{"compound": "Y3PdIn2Al3 (10-10) surface", "space_group": "P-62m", "system": "d_slab = 12.3 Å", "method": "vdW-DF3-opt2", "density of electronic states g(E) within roughly 0.2 eV on either side of the Fermi level [states/eV per atom]": 0.644}
{"compound": "InBiSe2 (11-20) surface", "space_group": "R3m", "system": "d_slab = 6.3 Å", "method": "hybrid DFT (HSE06)", "calculated band gap [eV]": 1.17}